When Cu_Al at the P core of the 30° Shockley partial dislocation in AlP (aluminum phosphide) (space group F-43m, No. 216) (Burgers vector 1/6⟨112⟩, line along ⟨110⟩, glide plane (111), core structure: glide set, with its core atoms paired along the line, one defect per 15.5 Å of line) is calculated with HSE06 on r2SCAN geometries (remark: not checked against measurements; includes the potential of a charged line, which depends on the cell), the ε(-1/-2) − E_VBM,bulk at the core is 1.55 eV.
When an O atom (bonded to 2 In and 1 Ga; to 1 In and 2 Ga without the defect; 1.75 Å from the defect) at an O vacancy (charge +2; the missing O was bonded to 1 In and 2 Ga; nearest metals In at 2.1 Å, Ga at 2.2 Å, Ga at 2.4 Å, Ga at 3.0 Å and Ga at 3.7 Å) in amorphous In-Ga-O with In:Ga = 1:2 is calculated with LAK on r2SCAN geometries (remark: such values missed their lab check; a learned potential made the glass; includes a lasting rearrangement of the glass), the C_Q (e²qQ/h) of ¹⁷O is 4.99 MHz.
When BCl₃ on F-terminated TiN(111), with a full F layer occupying the next N layer's sites (molecular adsorption, coverage 1.08 nm⁻²) is calculated with rev-vdW-DF2 (remark: not checked against measurements; an idealized termination), the electronic adsorption energy ΔE_ads, exothermic negative is -0.29 eV.
When a vacancy of C next to a vacancy of C in C (space group Fd-3m) (net spin 2 μB at charge 0 and 1 μB at charge -1) is calculated with r2SCAN (remark: the spin is unsure; may be a broken-symmetry spin state; this method missed its lab check), the (−1/0) charge transition level above the VBM is 1.82 eV and the (−1/0) charge transition level below the CBM is 2.54 eV.
When the dissociation step *CC(O)CC(O)O → *OC(O)CCO + *C on the (100) facet of Ir is calculated with harmonic transition-state theory on rev-vdW-DF2 (remark: this method missed its lab check on barriers), the log10(k1/s⁻¹), forward step, T = 200 °C is 3.3, the log10(k1/s⁻¹), forward step, T = 300 °C is 5.1, the log10(k1/s⁻¹), forward step, T = 400 °C is 6.4 and the log10 of the backward rate constant in site⁻¹ s⁻¹ at 300 °C and unit coverages is 1.7.
When a defect pair of a manganese substitutional on gallium and a magnesium substitutional on gallium in GaN (gallium nitride) (charge +1, spin 1, about Cs symmetry, nucleus: Mn with 4 N at 1.76 to 1.82 Å, part of the defect and with the most spin) is calculated with PBEsol on HSE06 geometries (remark: not checked against measurements), the e²Qq/h (⁵⁵Mn) is 7.57 MHz.
When the acid dissociation [Sc(C₂H₅O₇P₂)(H₂O)₄] ⇌ [Sc(C₂H₅O₇P₂)(OH)(H₂O)₃]⁻ + H⁺ in water (ligand, in any protonation state: 1-hydroxyethane-1,1-diphosphonate) is calculated with PBE0-D3(BJ)/SMD//B3LYP-D4 with no outer waters and a literature proton hydration energy (remark: the same calculation in ωB97M-V/SMD missed its lab check; the method's mean absolute error on like measurements is 4.1 log units), the acid dissociation constant (pKa) at 25 °C is 5.0.
When (Sr, Zr) co-doped layered hexagonal GaN with 12.5% Sr and 12.5% Zr on the cation sites, layers held flat (zero pressure, one Ga₃₆Sr₆Zr₆N₄₈ SQS) is calculated with r2SCAN (remark: not checked against measurements), the relative energy with respect to the wurtzite phase is 332.9 meV per formula unit.
When V impurity in NiSi₂ (nickel disilicide) (space group Fm-3m, No. 225) (element-rich limits at μi = μi(pure element) or where a vacancy formation energy reaches zero, other compounds neglected) is calculated with r2SCAN (remark: not checked against measurements; this route is in doubt), the activation energy for interstitial diffusion at equilibrium under Ni-rich conditions, referenced to the most stable site is 5.54 eV and the activation energy for interstitial diffusion at equilibrium under Si-rich conditions, referenced to the most stable site is 5.54 eV.
We ran PBEsol ΔSCF on r2SCAN geometries on a defect pair of a germanium substitutional on zirconium and a gallium substitutional on zirconium in monoclinic zirconia (charge -3, atom: Ge with 3 O at 1.94 to 2.02 Å, part of the defect) (remark: such values missed their lab check) and found that its Ge 2p BE shift referenced to the germanium-on-zirconium defect with charge 0 is -2.04 eV.
When a zero-bias junction of w-Al₀.₈₆B₀.₁₄N(0001) with Si-terminated NiSi₂(111) on both sides (8 cation planes, zigzag-chain ordering, coherently strained CaF2-structure NiSi₂, abrupt single-domain) is calculated with r2SCAN+rVV10 (remark: not checked against measurements; the electrode is strained by up to 5.8%; an electrode reconstructed), the film-center-to-bulk ratio of out-of-plane polarization is 102 %.
We ran ωB97M-V//ωB97X-D3(BJ) on the gas-phase protolysis Ti(CH3)2Cp2 + HI → Ti(CH3)2CpI + CpH (remark: this method missed its lab check on activation energies) and found that its H(TS) − ΣH(isolated starting reactants) at 298 K for step 2 of 2 on the singlet path is 113.7 kJ/mol.
When one Cl atom replacing one O atom in amorphous Ga-Zn oxide (Ga:Zn atomic ratio 1:1) (O site, first coordination shell in the undefected structure: 2 Ga (1.85, 1.89 Å) + 1 Zn (1.97 Å)) is calculated with HSE06 (relaxed in HSE06) (remark: a learned potential made the glass; not checked against measurements; one site in one model), the reaction energy for filling the oxygen vacancy with ½Cl₂ (charge state 0 → +1, Fermi level at the CBM, negative if favorable) is -1.55 eV and the reaction energy for filling the oxygen vacancy with ½Cl₂ (charge state +2 → +1, Fermi level at the CBM, negative if favorable) is -1.98 eV.
We ran r2SCAN on Y solute atom at the Σ9 (221) symmetric tilt grain boundary about the [1-10] axis in body-centred cubic Mo (substituted for Mo where the boundary is most open, one solute atom per 0.89 nm² of grain boundary) (remark: this method missed its lab check) and found that its solute segregation energy, referenced to a substitutional site in bulk Mo (negative values favour segregation) is -2.62 eV.
When the band of the bend of OH bonded to Ga (one mode per cell) at the reacting site after the step O-SiH3* + H2O → O-SiH2(OH)* + H2 (earlier: SiH3(NiPr2) binds at O-H and loses NiPr2 as HNiPr2) on OH-terminated amorphous InGaZnO₄ (6.9 OH nm⁻²) (computational cell 1.2 nm² in area) is calculated with r2SCAN+rVV10 (remark: one small patch, and a learned potential made the glass; the product may have lower forms), the contribution of the assigned motion to the band is 79 %.
When Si diffusing along the Rh(111)/TiN(111) CSL interface (Ti termination) (16:13 coincidence cell, rotation angle 13.9°, TiN strained by -0.4% and -0.4%) is calculated with r2SCAN (remark: this method missed its lab check; an idealized interface), the Q ∥ [-101] (incl. any defect formation) is 2.54 eV, the Q ∥ [1-21] (incl. any defect formation) is 2.54 eV, the activation energy in the easiest direction minus the bulk value is -0.31 eV and the activation energy in the easiest direction minus the bulk value, plus the segregation energy is -0.28 eV.
We ran binary-encounter-Bethe (BEB) theory on G0W0 levels//ωB97X-D3(BJ) on gaseous WO2(NH2)2 (name: diamidodioxotungsten) (remark: not checked against measurements) and found that its maximum total electron ionization cross section σ_max is 13.3 Å² and its electron energy at the peak of the ionisation cross section is 84 eV.
We ran HSE06 ΔSCF on r2SCAN+rVV10 geometries on an O atom (bonded to Mo) of intact adsorbed MoO2Cl2 on hydroxylated hexagonal La2O3(0001), with 10.0 OH per nm² (coverage 0.83 per nm²) (remark: not checked against measurements; one of several forms of this termination; the surface is metastable, as it has a lower form; partly dissociated, with a bond stretched by over 18%; a bond of the surface opens; a little less sure, as it converged slowly) and found that its O 1s core-electron binding energy shift (ΔCEBE) relative to O bound to Mo in an isolated MoO₂Cl₂ molecule is -4.08 eV.
We ran r2SCAN on interstitial platinum (Ptᵢ) diffusion in Nb₂N (diniobium nitride) (space group P-31m, No. 162) (remark: not checked against measurements; a lower, disordered structure isn't counted) and found that its in-plane migration barrier, (001) plane is 0.93 eV, its migration energy for three-dimensional diffusion is 1.86 eV and its formation energy of the highest transition state for Pt migration, referenced to bulk Pt is 6.43 eV.
We ran ωB97M-V/SMD//B3LYP-D4 on the aqueous cleavage of the Si-N bond of Si(NHSiH3)2(NH2)-NH2 (a cluster model of silicon nitride) by HF2⁻ with NH4⁺ (3 further explicit waters, etchant at 1 mol/L, its parts already together, associative path) (remark: this method missed its lab check; ωB97M-V's Si-N barriers are far below those from measured etch rates) and found that its electronic part (gas phase) of the Gibbs activation barrier at 25 °C is 38.9 kJ/mol, its implicit solvation term in ΔG‡ (25 °C) is -6.1 kJ/mol, its ZPE part of the Gibbs barrier (25 °C) is -7.3 kJ/mol, its ΔH_therm contribution to ΔG‡(25 °C) is 0.7 kJ/mol and its activation entropy term −TΔS‡ at 25 °C is -1.2 kJ/mol.
When the reaction O-Sb(OEt)2* + Te(SiMe3)2 → O-Sb(OEt)(Te(SiMe3))* + SiMe3(OEt) (ligand swap with a co-reactant; following O-H* + Sb(OEt)3 → O-Sb(OEt)2* + EtOH; the grafted Sb is bonded to one O of the surface) on hydroxylated (101) surface of α-cristobalite SiO₂, 4.9 OH nm⁻², all single silanols (slab model with a 1.63 nm² lateral cell) is calculated with r2SCAN+rVV10, the TS distance between the Sb and Te atoms that become bonded is 3.15 angstrom, the TS distance between the Si and O atoms that become bonded is 2.00 angstrom, the TS bond length of the Te–Si bond that is cleaved is 2.85 angstrom, the TS bond length of the Sb–O bond that is cleaved is 2.08 angstrom and the lower bound on the size of the imaginary frequency along the reaction coordinate at the TS is 86 cm⁻¹.
We ran DLPNO-CCSD(T)/CBS//B3LYP-D4 plus ωB97M-V/SMD solvation on the reaction of H₃PO₄ with Al(OH)₂(NH₂)(H₂O) in aqueous solution to form NH₃ and P(O)(OH)₂(OAl(OH)₂(H₂O)) (1 M undissociated species in pure water, implicit solvent only) (remark: checked against only a few measurements) and found that its change in Gibbs energy on reaction at 25 °C is -13.6 kJ/mol.
We ran r2SCAN on one additional Cl atom incorporated in an amorphous Ru₈₀P₂₀ matrix (in one cell, at the highest saddle of the easiest endless path, with nearby atoms Ru 2.18, Ru 2.22, Ru 2.23, Ru 2.28, Ru 2.54, Ru 2.71 Å away, without zero-point energy) (remark: not checked against measurements; for H in metallic glasses such barriers are mostly above the measured ones; a learned potential made the glass) and found that its Ea for permeation from Cl₂(g) per atom is 4.46 eV and its activation energy for diffusion Qd is 2.40 eV.
We ran r2SCAN+rVV10//rev-vdW-DF2 on CHOH(ads) on Rh(111) with an initial EtCp coverage of 1.9 per nm² (slab area 1.57 × 10⁻¹⁴ cm² per cell) (remark: the same calculation in rev-vdW-DF2 missed its lab check on clean surfaces; the slab's lower magnetic state isn't used; the clean surface's cell may differ in width) and found that its ΔE_ads relative to the clean surface (positive = weaker adsorption) is 0.12 eV.